Simulation summary

BaFe2S4 (Cccm) | HSE06 | theoretical least direct gap 2.92 eV
Y2Pt3Si (yttrium platinum silicide) (P21/c) | r2SCAN | energy of formation -1.27 eV/atom